Simulation summary

amorphous indium gallium zinc oxide with an atomic ratio of In:Ga:Zn = 4:1:1, Zn atom (bonded to 4 O; 3.24 Å from the defect) at an O vacancy holding two H (charge +2; as one H on metal and a hydroxyl; the missing O was bonded to 2 In, 1 Ga and 1 Zn; nearest metals In at 1.6 Å, Ga at 2.4 Å, In at 2.5 Å, Zn at 2.8 Å and In at 3.7 Å) by r²SCAN (remark: not checked against measurements; a learned potential made the glass; without the cell's charged background, about 0.2 eV higher per unit of positive charge; with the core hole its sign may differ) → initial-state Zn 1s binding-energy shift (relative to its element's mean in the defect-free film) 0.09 eV, initial-state Zn 1s binding-energy shift (relative to the same atom without the defect) 0.10 eV
amorphous indium gallium zinc oxide with an atomic ratio of In:Ga:Zn = 5:1:3, Zn atom (bonded to 4 O; 3.91 Å from the defect) at an O vacancy (charge 0; the missing O was bonded to 4 In; nearest metals In at 1.7 Å, In at 1.9 Å, In at 2.1 Å, In at 2.6 Å and Zn at 3.2 Å) by r²SCAN (remark: not checked against measurements; a learned potential made the glass; it may ionize in a larger cell; with the core hole its sign may differ) → initial-state Zn 1s binding-energy shift (relative to its element's mean in the defect-free film) 0.07 eV, initial-state Zn 1s binding-energy shift (relative to the same atom without the defect) 0.17 eV
amorphous In-Ga-Zn oxide (In:Ga:Zn = 1:1:2), Zn atom (bonded to 4 O; to 5 O without the defect; 2.41 Å from the defect) at an O vacancy holding one H (charge +1; as H on metal; the missing O was bonded to 1 In, 1 Ga and 2 Zn; nearest metals Zn at 1.9 Å, Ga at 1.9 Å, In at 2.2 Å, Zn at 2.4 Å and In at 3.4 Å) by r²SCAN (remark: not checked against measurements; a learned potential made the glass; without the cell's charged background, about 0.2 eV higher per unit of positive charge; with the core hole its sign may differ) → initial-state Zn 1s binding-energy shift (relative to its element's mean in the defect-free film) 0.13 eV, initial-state Zn 1s binding-energy shift (relative to the same atom without the defect) 0.30 eV
amorphous indium gallium zinc oxide with an atomic ratio of In:Ga:Zn = 4:2:3, Zn atom (bonded to 3 O and 1 H; to 4 O without the defect; 1.71 Å from the defect) at an O vacancy holding one H (charge +1; as H on metal; the missing O was bonded to 1 In, 1 Ga and 2 Zn; nearest metals Zn at 1.9 Å, Zn at 2.0 Å, Ga at 2.9 Å, Ga at 3.0 Å and In at 3.7 Å) by r²SCAN (remark: not checked against measurements; a learned potential made the glass; includes a lasting rearrangement of the glass; without the cell's charged background, about 0.2 eV higher per unit of positive charge; with the core hole its sign may differ) → initial-state Zn 1s binding-energy shift (relative to its element's mean in the defect-free film) 0.58 eV, initial-state Zn 1s binding-energy shift (relative to the same atom without the defect) 0.50 eV
a-InGaZnO₄ (low density, 4.75 g/cc), Zn atom (bonded to 4 O; 3.49 Å from the defect) at an O vacancy (charge 0; the missing O was bonded to 2 In, 1 Ga and 1 Zn; nearest metals Zn at 1.8 Å, Ga at 1.9 Å, In at 2.6 Å, In at 2.6 Å and Ga at 3.3 Å) by r²SCAN (remark: not checked against measurements; a learned potential made the glass; with the core hole its sign may differ) → initial-state Zn 1s binding-energy shift (relative to its element's mean in the defect-free film) -0.30 eV, initial-state Zn 1s binding-energy shift (relative to the same atom without the defect) -0.36 eV
amorphous indium gallium zinc oxide with an atomic ratio of In:Ga:Zn = 1:1:4, Zn atom (neighbours O at 1.88, 1.89 and 1.93 Å; nearest metal Ga at 2.77 Å; 2.05 Å from the defect) at an O vacancy (charge +2; the missing O was bonded to 1 In and 3 Zn; nearest metals Zn at 1.9 Å, Zn at 2.1 Å, In at 2.2 Å, Zn at 2.5 Å and Zn at 3.6 Å) by r²SCAN (remark: not checked against measurements; a learned potential made the glass; without the cell's charged background, about 0.2 eV higher per unit of positive charge; with the core hole its sign may differ) → initial-state Zn 1s binding-energy shift (relative to its element's mean in the defect-free film) 1.36 eV, initial-state Zn 1s binding-energy shift (relative to the same atom without the defect) 1.40 eV
amorphous indium gallium zinc oxide with an atomic ratio of In:Ga:Zn = 5:1:6, Zn atom (bonded to 3 O and 1 H; to 4 O without the defect; 1.72 Å from the defect) at an O vacancy holding one H (charge -1; as H on metal; the missing O was bonded to 1 In, 1 Ga and 1 Zn; nearest metals In at 1.7 Å, In at 2.0 Å, In at 2.3 Å, Zn at 2.3 Å and Zn at 3.7 Å) by r²SCAN (remark: not checked against measurements; a learned potential made the glass; the structure isn't a minimum in HSE06; metals trap two of the electrons, and in HSE06 such forms are almost never as stable as charge +1; without the cell's charged background, about 0.2 eV higher per unit of positive charge; with the core hole its sign may differ) → initial-state Zn 1s binding-energy shift (relative to its element's mean in the defect-free film) 0.50 eV, initial-state Zn 1s binding-energy shift (relative to the same atom without the defect) 0.54 eV
amorphous indium gallium zinc oxide with an atomic ratio of In:Ga:Zn = 1:4:1, Zn atom (bonded to 5 O; 2.45 Å from the defect) at interstitial H (charge +1; as a hydroxyl; nearest metals Ga at 2.3 Å, Zn at 2.5 Å, Ga at 2.5 Å, Ga at 2.5 Å and Zn at 2.8 Å) by r²SCAN (remark: not checked against measurements; a learned potential made the glass; without the cell's charged background, about 0.2 eV higher per unit of positive charge; with the core hole its sign may differ) → initial-state Zn 1s binding-energy shift (relative to its element's mean in the defect-free film) 0.16 eV, initial-state Zn 1s binding-energy shift (relative to the same atom without the defect) 0.29 eV
amorphous InZnO_x (In/Zn = 1/1), Zn atom (bonded to 4 O; 3.74 Å from the defect) at an O vacancy (charge +2; the missing O was bonded to 1 In and 3 Zn; nearest metals Zn at 1.9 Å, In at 2.1 Å, Zn at 2.2 Å, Zn at 3.1 Å and Zn at 3.2 Å) by r²SCAN (remark: not checked against measurements; a learned potential made the glass; without the cell's charged background, about 0.2 eV higher per unit of positive charge; with the core hole its sign may differ) → initial-state Zn 1s binding-energy shift (relative to its element's mean in the defect-free film) -0.21 eV, initial-state Zn 1s binding-energy shift (relative to the same atom without the defect) -0.03 eV
amorphous In-Ga-Zn oxide (In:Ga:Zn = 2:1:3), Zn atom (bonded to 4 O; 2.46 Å from the defect) at interstitial H (charge -1; as a hydroxyl; nearest metals Zn at 2.3 Å, Zn at 2.4 Å, Zn at 2.5 Å, In at 2.5 Å and Zn at 2.7 Å) by r²SCAN (remark: not checked against measurements; a learned potential made the glass; it may ionize in a larger cell; metals trap two of the electrons, and in HSE06 such forms are almost never as stable as charge +1; includes a lasting rearrangement of the glass; without the cell's charged background, about 0.2 eV higher per unit of positive charge; with the core hole its sign may differ) → initial-state Zn 1s binding-energy shift (relative to its element's mean in the defect-free film) 0.30 eV, initial-state Zn 1s binding-energy shift (relative to the same atom without the defect) 0.34 eV
amorphous indium gallium zinc oxide with an atomic ratio of In:Ga:Zn = 3:1:1, Zn atom (bonded to 4 O; 3.46 Å from the defect) at an O vacancy holding two H (charge 0; as two H on metals; the missing O was bonded to 1 In and 3 Zn; nearest metals Zn at 1.9 Å, Zn at 2.1 Å, In at 2.1 Å, Zn at 2.8 Å and Zn at 3.3 Å) by r²SCAN (remark: not checked against measurements; a learned potential made the glass; with the core hole its sign may differ) → initial-state Zn 1s binding-energy shift (relative to its element's mean in the defect-free film) 0.38 eV, initial-state Zn 1s binding-energy shift (relative to the same atom without the defect) 0.48 eV
amorphous InZnO_x (In/Zn = 1/3), Zn atom (bonded to 4 O; to 5 O without the defect; 3.02 Å from the defect) at an O vacancy holding two H (charge +2; as one H on metal and a hydroxyl; the missing O was bonded to 1 In and 3 Zn; nearest metals Zn at 1.9 Å, Zn at 1.9 Å, In at 2.4 Å, Zn at 2.5 Å and Zn at 3.0 Å) by r²SCAN (remark: not checked against measurements; a learned potential made the glass; without the cell's charged background, about 0.2 eV higher per unit of positive charge; with the core hole its sign may differ) → initial-state Zn 1s binding-energy shift (relative to its element's mean in the defect-free film) -0.20 eV, initial-state Zn 1s binding-energy shift (relative to the same atom without the defect) 0.01 eV